vdW-DF-cx run on MnRuBiP3 (Pm) (remark: doubtful: it includes the strain energy of another functional's geometry) finished: ΔE_mix vs. P2/m MnRuP4 and P2/m MnRuBi4 = 158.1 meV/atom